Task: estimate the MACE-MPA-0 (machine-learned potential) result for Ta2MoCB2 in #6 (remark: without LO-TO splitting).
Answer: top optical phonon 742 cm⁻¹

Q: What does r2SCAN meta-GGA give for RbPCl3F in #1?
A: The shear modulus (Hill average) is 3.09 GPa, the Young's modulus (Hill average) is 8.35 GPa, the Poisson's ratio (Hill average) is 0.352, the longitudinal speed of sound in a polycrystal is 2.414 km/s and the transverse speed of sound in a polycrystal is 1.155 km/s.

Q: What does PET-OMAD-S (machine-learned potential) give for SrLaN4 in #5?
A: The bulk modulus is 79 GPa.

Q: What does PET-OMAD-S (machine-learned potential) give for zinc-blende GaN in #216?
A: The highest zone-centre vibration of the computed cell is 656.2 cm⁻¹.

Q: What does DFT (PBEsol) give for LuTaN2 in P63/mmc?
A: The bulk modulus is 278 GPa.

Task: estimate the SevenNet-l3i5 (machine-learned potential) result for TaNi2Si3 in P-4m2.
Answer: energy of formation -0.4 eV per atom

Q: What does DFT (PBEsol) give for Co4As3PSeS3 in #146?
A: The mean electron mass is 1.72 electron masses.

Q: What does DFT-LDA give for PbZn2CdSe2Te2 in #8?
A: The volume is 26 Å³ per atom.

Task: estimate the TM result for Ge2S3 in #12.
Answer: density of states within about 0.2 eV of the Fermi level 0.337 states/eV per atom

Q: What does PET-OMat-S (machine-learned potential) give for V4PdZn in #123 (using the V4NiZn cell parameters)?
A: The lowest optical phonon at the zone centre (negative if imaginary) is 61.32 cm⁻¹.

Q: What does SG4 give for Ba2BN2I in #166?
A: The energy of formation is -1.3 eV per atom.

Q: What does optB88-vdW give for IrCu3 in #25?
A: The energy of formation is 0.1 eV per atom.